Calculated properties

one Mo atom on free-standing pristine monolayer 1T-PtS2 by rev-vdW-DF2 on r²SCAN+rVV10 geometries (remark: not checked against measurements; a trap on the path costs more to leave; this method shows no barrier at that structure) → penetration barrier through the sheet from the landing site -0.01 eV